the gas-phase DEA reaction CH2CHO + e⁻ → CHCHO⁻ + H (parent molecule: vinoxy radical) was studied in B2GP-PLYP-D3(BJ)//ωB97X-D3(BJ) (remark: not checked against measurements), where its thermochemical threshold at 0 K equals 2.86 eV.
Within r2SCAN, a freestanding 0.5-nm-thick (100)-oriented thin film of niobium monophosphide in I4_1md (number of atomic layers N = 3) (remark: not checked against measurements; magnetic here, unlike the bulk, perhaps spuriously) is found to have an excess energy with respect to bulk at 0 K of 1.105 eV/atom and an energy relative to bulk, normalised to the nominal surface area (T = 0 K) of 2.76 J m-2.
gaseous SnH2Br (name: bromodihydridotin) was studied in r2SCAN-D4//ωB97X-D3(BJ) (remark: not checked against measurements), where its first vertical ionization energy equals 8.62 eV, its IE_ad equals 7.82 eV, its vertical first electron affinity equals 1.80 eV, its EA_ad equals 2.53 eV and its VDE (anion) equals 2.93 eV.
Within PBEsol on rescaled r2SCAN geometries, a free-standing 1.1 nm thick (100) film of CoSi in P213 (20 atomic layers, both faces Co/Si-terminated and cut 0.87 Å above the next Co/Si layer, with 5.2 O atoms/nm² adsorbed in an ordered layer on the top face, 300 K, current along the less conductive in-plane <100> axis) (remark: not checked against measurements; for the clean film: functionals differ widely on its moments) is found to have a ballistic conductance normalized to the clean-film value in the same crystallographic direction of 0.733.
Within binary-encounter-Bethe (BEB) theory on Hartree-Fock orbitals with an ωB97M-V threshold, gaseous BBr3(thf) (name: tribromo(tetrahydrofuran)boron) (remark: not checked against measurements) is found to have a σ_ion (total, electron impact, 70 eV) of 24.3 Å², a σ_ion (total, electron impact, 100 eV) of 23.3 Å², a σ_ion (total, electron impact, 200 eV) of 18.1 Å², a σ_ion (total, electron impact, 500 eV) of 10.4 Å² and a σ_ion (total, electron impact, 1000 eV) of 6.29 Å².
cluster of 5 Ru atoms on Mo(110) (most stable isomer lying flat on the surface) was studied in r2SCAN+rVV10, where its shortest Ru-Ru distance in the cluster equals 2.80 angstrom, its shortest bond length to surface Mo equals 2.35 angstrom, its q_B(cluster) equals -2.71 e, its total Hirshfeld spin moment of the cluster equals 0.0 μB and its adhesion energy of the cluster to the support, without cluster relaxation energy (positive = attractive) equals 25.72 eV.
An interstitial N atom in baddeleyite (zirconium(IV) oxide) (charge +2, spin 1/2, about C1 symmetry, nucleus: O with 4 Zr at 2.10 to 2.27 Å, 2.46 Å from the atom with the most spin) was studied in r2SCAN on HSE06 geometries, where its nuclear quadrupole coupling constant of ¹⁷O equals -1.06 MHz and its Voronoi spin population of the atom equals 0.020 electrons.
Within a collision-limit estimate on ωB97M(2)//PBE0-D3(BJ), the gas-phase reaction WCl2 → WCl + Cl (remark: not checked against measurements; a ground state's spin is unsure) is found to have an upper bound on log10(k∞/s⁻¹) at 200 °C of -33.2, an upper bound on log10(k∞/s⁻¹) at 300 °C of -24.6 and an upper bound on log10(k∞/s⁻¹) at 400 °C of -18.6.
Within ωB97M-V/C-PCM//B3LYP-D4, In–Sb bond scission in InCl2(H2O)-SbH2, a molecular model of InSb, via acidic hydrolysis with H3O⁺ in water (3 extra explicit H2O, [etchant] = 1 M, hydrolysis pathway) (remark: this method missed its lab check; no saddle was found, so a constrained structure stands in for it; includes the metal's uptake of water; the metal may hold too few waters) is found to have a relative free energy of TS2 at 25 °C (In-Sb cleavage, separated reactants taken as zero) of 65.1 kJ/mol.
MoO2Br adsorbed on Mo/N-terminated β-Mo2N(001) was studied in RPBE//rev-vdW-DF2 (remark: the same calculation in rev-vdW-DF2 missed its lab check), where its ΔE_ads (negative for stable adsorption) equals -3.89 eV and its formation energy w.r.t. Mo(s) + HBr(g) + H2O(g) + H2(g) equals -2.66 eV.
Within r2SCAN, Al_Zr–V_Zr defect complex in ZrAl in Cmcm (remark: this method missed its lab check on diffusion in compounds; its lowest form is Al vacancy plus 2 × Al on Zr's site; a lower path may exist; uses lower magnetic states in which it wasn't relaxed) is found to have a migration barrier along b of 2.15 eV, an activation energy Q for diffusion ∥ b, defect formation energy plus migration barrier, stoichiometric compound at 300 °C of 6.15 eV and a transition-state energy for migration along the b axis, referenced to the unreconstructed defect of 2.04 eV.
Within ωB97M-V/SMD//B3LYP-D4 with 12 explicit outer waters, the complex formation equilibrium C3H4O4 + [TiO(H2O)5]²⁺ ⇌ [TiO(C3H4O4)(H2O)4]²⁺ + H2O in aqueous medium (ligand, in any protonation state: malonate) (remark: not checked against measurements, and ωB97M-V/SMD's mean absolute error on binding constants is 1.8 log units) is found to have a common logarithm of the reaction equilibrium constant at 25 °C of 1.0 and a standard free energy of reaction (ΔG°_r, 25 °C) of -5.5 kJ/mol.
A surface Co atom (bonded to 9 Co, and to Cl of the adsorbate; level with the adsorbate-free surface's top heavy atom; one of 6 alike) beside reacted Si(nPr)Cl3 (split into C3H7ClSi (on Co) and 2 × Cl (on Co)) on adsorbate-free Co (0001) facet (surface coverage 1.19 nm⁻²) was studied in PBEsol ΔSCF on r2SCAN+rVV10 geometries (remark: its lab check passed, but had no case like this; other products may be lower; about the mean of a spin-split line), where its binding energy offset of the cobalt 2p3/2 photoemission peak from the substrate's own peak equals -0.22 eV.
tetragonal (P42/nmc) Hf0.5Zr0.5O2 (clamped to the polar phase's (111) plane at -2% biaxial strain, in its own lowest orientation, one quasi-random Hf16Zr16O64 cell) was studied in r2SCAN (remark: not checked against measurements; the tetragonal cell is distorted, and is tetragonal only on average), where its short lattice constant of the pseudocubic cell equals 5.127 angstrom, its intermediate pseudocubic lattice parameter equals 5.130 angstrom and its longest pseudocubic axis equals 5.292 angstrom.
Within r2SCAN, an In atom (bonded to 6 O; 3.39 Å from the defect) at interstitial H (charge -1; as H on metal; nearest metals In at 1.9 Å, In at 2.0 Å, Ga at 2.8 Å, Ga at 3.0 Å and In at 3.3 Å) in amorphous mixed oxide of indium, gallium and zinc in the atomic proportions 2:2:1 (remark: not checked against measurements; a learned potential made the glass; usually not the lowest form at this charge; without the cell's charged background, about 0.2 eV higher per unit of positive charge; with the core hole its sign may differ) is found to have an initial-state chemical shift of the In 1s binding energy from its mean in the defect-free film of 0.06 eV and an In 1s binding energy shift without final-state effects, relative to the same atom in the absence of the defect of -0.09 eV.
Within transition-state theory on r2SCAN+rVV10, methoxo(methyl)bis(methylcyclopentadienyl)hafnium adsorbed on a-SiO2 (4.1 Si-CH3/nm²) (1.45 nm² supercell, gas pressure 10 Pa) (remark: not checked against measurements; one patch of a glass that a learned potential made; the slab may have a lower form) is found to have a log10 of the equilibrium fractional coverage of the molecular (non-dissociated) precursor state at 250 °C, ignoring its reactions of -8.4.
An Al atom (bonded to 3 Cl, and to N of the surface) of intact adsorbed AlCl3 on amorphous Si3N4 with 4.3 NH2 and 4.3 NH per nm² (coverage 0.86 per nm²) was studied in r2SCAN ΔSCF on r2SCAN+rVV10 geometries (remark: not checked against measurements; one small patch, and a learned potential made the glass; the surface is metastable, as it has a lower form), where its ΔE_B(Al 2p3/2) relative to Al bound to 3 Cl in AlCl3(g) equals -3.84 eV, its initial-state term of ΔE_B(Al 2p3/2) relative to Al attached to 3 Cl in AlCl3 gas equals -2.59 eV and its electronic relaxation part of the aluminum 2p3/2 XPS shift, referenced to Al attached to 3 Cl in AlCl3 vapour equals -1.25 eV.
Within rev-vdW-DF2//r2SCAN+rVV10, the reaction 1/2 S2(g) → S(surface) on ruthenium (0001) surface, bare before adsorption, with 15.9 × 10¹⁴ S atoms/cm² adsorbed (A = 0.76 nm² per surface cell) (remark: r2SCAN+rVV10 missed its lab check; a rebuilt layer, which a real surface needn't reach) is found to have an average ΔE of reaction over the coverage range from zero to the present coverage of -1.95 eV and an average reaction energy from 11.9 per nm² to this coverage of -0.85 eV.
Within r2SCAN+rVV10, the reaction Ti-O + H2O → Ti-OH + H-O of one molecule with one Ti-O bond in amorphous SrTiO3 (at one 1.78 Å bond picked as typical, with the attacked Ti bonded to 4 O, and the leaving O to 1 Ti and 3 Sr at angles of 99°, 108° and 133° to the bond) (remark: a learned potential made the glass; other bonds change too) is found to have a change in zero-point energy on forming the prereaction complex from the gas-phase molecule and the empty glass of 0.10 eV.
The etch reaction PbF2(s) + Hacac(g) → PbF(acac)(g) + HF(g) of PbF2 (bulk) in Fm-3m was studied in r2SCAN+rVV10, where its ΔE_rxn per atom removed (overall reaction) equals 2.19 eV.
A Zn atom (bonded to 4 O at 1.92 to 2.06 Å) in amorphous In-Ga-Zn oxide (In:Ga:Zn = 1:2:1) (defect-free, quenched sample 1) was studied in LAK on r2SCAN geometries (remark: such values missed their lab check; a learned potential made the glass; the sign means little, as η is near 1), where its ⁶⁷Zn NQCC (C_Q) equals 19.5 MHz.
a two-atom system of uncharged H and Rh in free space (lowest-energy electronic state found) was studied in scalar-relativistic r2SCAN, where its ΔE from the lowest to the next-lowest electronic configuration found at R = 0.6 Å equals 0.92 eV, its ΔE from the lowest to the next-lowest electronic configuration found at R = 0.8 Å equals 0.33 eV, its ΔE from the lowest to the next-lowest electronic configuration found at R = 0.9 Å equals 0.89 eV, its ΔE from the lowest to the next-lowest electronic configuration found at R = 1 Å equals 0.85 eV, its ΔE from the lowest to the next-lowest electronic configuration found at R = 1.1 Å equals 0.83 eV and its ΔE from the lowest to the next-lowest electronic configuration found at R = 1.2 Å equals 0.83 eV.
Within RPBE, pseudomorphic Re/V(100) (remark: the same calculation in r2SCAN+rVV10 missed its lab check on wetting; the slab's magnetism may be an artefact) is found to have a layer 1 addition energy per atom, relative to the equilibrium bulk metal (negative: wets) of 0.12 eV, a formation energy per atom of monolayer 2 relative to the unstrained bulk metal of 0.02 eV, a formation energy per atom of monolayer 3 relative to the unstrained bulk metal of 0.19 eV, an excess surface energy of the monolayer-covered substrate over the bare substrate, bulk-metal reference of 0.21 J m-2, a binding energy per atom of the first monolayer relative to free atoms (positive = bound) of 6.93 eV and a subsurface burial energy of the first monolayer, per atom (negative if burial is favored) of -0.73 eV.
Within r2SCAN, an O atom (bonded to 4 In; 3.46 Å from the defect) at interstitial H (charge -1; as a hydroxyl; nearest metals Zn at 2.4 Å, Zn at 2.4 Å, In at 2.7 Å, In at 2.7 Å and Ga at 2.7 Å) in amorphous mixed oxide of indium, gallium and zinc in the atomic proportions 5:1:3 (remark: not checked against measurements; a learned potential made the glass; it may ionize in a larger cell; metals trap two of the electrons, and in HSE06 such forms are almost never as stable as charge +1; without the cell's charged background, about 0.2 eV higher per unit of positive charge; with the core hole its sign may differ) is found to have an initial-state chemical shift of the O 1s binding energy from its mean in the defect-free film of 0.06 eV and an O 1s binding energy shift without final-state effects, relative to the same atom in the absence of the defect of 0.22 eV.